zinc-blende AlP in No. 216
functional: derived from r2SCAN and from AFQMC on cohesion (with the RPA's size correction)
volumetric cohesive energy from auxiliary-field quantum Monte Carlo: 0.2098 eV/Å³